Simulation summary

According to optB88-vdW, the neutral Al vacancy (VAl) (next to 2 Al, 4 Ga and 6 Ti) in Ti-Ga-Al compound TiGaAl (space group I4_1md, #109) (24-atom host supercell, chemical potentials taken from the elemental phases) (remark: doubtful: it includes the strain energy of another functional's geometry) has a defect formation energy of 1.62 eV.
At the PBE level, the neutral Ge vacancy (VGe) (site 2 of 5) in ordered Si0.125Ge0.875 (space group Amm2, #38) (supercell size: 32 atoms) shows a mean outward relaxation of the nearest neighbours around the defect of -0.292 angstrom and a maximum atomic displacement in the host lattice of 0.483 angstrom.
According to PBEsol, ordered Zn0.25Cd0.75O (space group Pm-3m, #221) has an enthalpy of formation of -1.08 eV atom⁻¹.
According to PBE+D3(BJ), the Au-Tl-Ga compound AuTlGa (space group Imma, #74) (remark: doubtful: it includes the strain energy of another functional's geometry) has an enthalpy of formation of -0.02 eV atom⁻¹.
At the PBE level, a neutral In self-interstitial (In_i) in cesium lithium indium bromide (Cs2LiInBr6) (space group Fm-3m, #225) (supercell size: 30 atoms) (remark: doubtful: the moment doesn't fit the electron count, so bands are partly filled on this k-mesh) shows a total spin moment per cell of 0.852 μ_B and a max. atomic spin moment ms of 0.196 μ_B.
At the WC level, a sheet of BiSb3S3Te3 (remark: doubtful) shows a CBM depth below vacuum of 4.75 eV.
At the r2SCAN+rVV10 level, a 2D sheet of LaYGeI2 (space group R3m, #160) (1-layer slab) (remark: doubtful) shows a CBM depth below vacuum of 4.50 eV.
According to PBEsol, magnesium cadmium zinc telluride (MgCd3Zn2Te6) (space group P3m1, #156) has a lattice parameter a of 4.471 angstrom and a lattice parameter c of 22.16 angstrom.
According to rev-vdW-DF2, the (010) surface of HfMo (space group Cmmm) (12.3 Å film) has an electronic density of states near the Fermi level (within about 0.2 eV) of 1.005 states/eV per atom.
At the PBE level, a N substitutional on C (NC) (next to 3 Nb and 3 Ta) in hafnium tantalum niobium carbide (HfTa2Nb2C5) (space group Cm, #8) (1-in-15 replacement) shows a ΔE_sub of -0.80 eV.
According to HSE06@PBE, lutetium tantalum niobium oxide (Lu2TaNbO8) (space group I-4m2, #119) has a calculated band gap Eg of 6.02 eV.
According to HSE06, a (110)-oriented surface of galena (PbS) (space group Fm-3m, #225) (8.5 Å thin film) has a calculated minimum direct band gap of 2.131 eV. Experiment gives bulk PbS (rocksalt, Fm-3m) a smallest direct gap of 0.41 eV (300 K).
At the LDA level, the Zr-Co compound ZrCo2 (space group Fd-3m, #227) shows an electronic density of states near the Fermi level (within about 0.4 eV) of 1.183 states/eV per atom.
At the PBE+D3(BJ) level, a (100)-oriented Be2Cd3S4Te surface (space group I-4m2, #119) (3.9 Å thin film) (remark: doubtful: it includes the strain energy of another functional's geometry) shows a surface energy σ of 0.43 J m-2.
According to PBEsol, GeAs3 (space group Im-3m, #229) (remark: doubtful: the cell and its end members may not have kept one structure) has an enthalpy of mixing ΔH_mix with respect to pure Pm-3m germanium and Pm-3m arsenic of -40.63 meV/atom.
According to PBEsol, a (010)-oriented La2OS2 surface (space group Pnma, #62) (4.1 Å thin film) has a valence band maximum below the vacuum level of 5.25 eV.
At the PBEsol level, the (110) surface of Mn2ZnAl (space group P4/mmm) (3.8 Å film) shows an average nearest-neighbor distance ⟨dNN⟩ of 2.561 angstrom, a film thickness measured between the outermost atomic centers of 2.138 angstrom and a smallest interatomic separation of 2.555 angstrom.
At the LDA level, a Mn substitutional on Cd (MnCd) (next to 4 S) in HgCd2S2Se (space group P3m1, #156) (1-in-8 replacement) (remark: doubtful) shows a total spin moment per cell of 4.9 μ_B.
At the r2SCAN level, ordered Sn0.25Si0.25Ge0.5 (space group P-4m2, #115) shows a K0 of 67 GPa.
At the PBEsol level, the (100) surface of TiSi (space group Cmmm) (5.4 Å film) shows a vacuum work function of 3.95 eV.
At the r2SCAN+rVV10 level, the Au-Cu-Sn compound Au3Cu5Sn8 (space group P2/m, #10) shows an electronic density of states near the Fermi level (within about 0.4 eV) of 0.329 states/eV per atom.
At the SevenNet-l3i5 (machine-learned potential) level, Rb substituting for Ba in BaRh2 (space group Fd-3m) (1 in 8) shows a ΔE_sub of 1.91 eV.
According to PBEsol, Ga2NAs (space group P3m1, #156) has a cell volume per atom of 16.6 Å^3/atom.
According to PBE, the neutral Mn vacancy (VMn) in sodium manganese oxide (NaMnO2) (space group P2/c, #13) (supercell size: 32 atoms) has a mean outward relaxation of the nearest neighbours around the defect of 0.171 angstrom and a maximum atomic displacement in the host lattice of 0.688 angstrom.
At the PBE0 level, an As substitutional on S (AsS) (next to 3 Hf) in hafnium tin sulfide (HfSnS4) (space group P-3m1, #164) (1-in-16 replacement) (remark: doubtful) shows a total spin moment per cell of 0.000 μ_B and a max. atomic spin moment ms of 0.000 μ_B.
According to PBEsol, the (110) surface of YSc4N5 (space group I4/mmm) (9.1 Å film) has a surface energy σ of 1.15 J m-2.
According to PBEsol, neutral antisite Ag on the Au sublattice (AgAu) in Au-Ag compound AuAg (space group R-3m, #166) (in the silver-rich limit, using a cell of 32 atoms) (remark: doubtful: it includes the strain energy of another functional's geometry) has a defect formation energy of -0.04 eV.
According to LDA, a (100)-oriented surface of Ru-Ir-Co compound Ru2IrCo (space group I4/mmm, #139) (3.7 Å thin film) has an electronic density of states near the Fermi level (within about 0.2 eV) of 1.989 states/eV per atom.
At the LDA level, a 2D sheet of gamma-InSe (1-layer slab) shows a valence band maximum below the vacuum level of 6.23 eV.
According to PET-OMat-S (machine-learned potential), a (110)-oriented surface of Ru-Co-Sn compound Ru2CoSn (space group Fm-3m, #225) (6.5 Å thin film) has a surface energy σ of 1.59 J m-2.
According to r2SCAN, the (11-20) surface of PbMgSeTe (space group R3m) (6.4 Å film) has a CBM depth below vacuum of 3.81 eV.
At the SevenNet-l3i5 (machine-learned potential) level, the Ni-Cu compound Ni2Cu3 (space group C2/m, #12) (remark: without LO-TO splitting) shows a highest phonon wavenumber at q = 0 (without LO–TO splitting) of 260 cm^-1.